Calculated properties

Si, hydrogen in an interstitial position next to a substitutional sulfur dopant (H_i–S_Si), charge +1, atom: Si with 1 S at 2.33 Å and 3 Si at 2.34 to 2.37 Å, 2.3 Å from the defect; r2SCAN ΔSCF (remark: such values missed their lab check; one k-point can split like atoms by about 0.3 eV; the frozen core may make Si's shifts 10 to 20% too large); Si 2p core-level binding energy shift from the defect-free crystal 1.23 eV; initial-state contribution to the Si 2p core-level shift relative to the perfect crystal 1.23 eV; screening contribution to the Si 2p binding-energy shift with respect to the pristine crystal 0.00 eV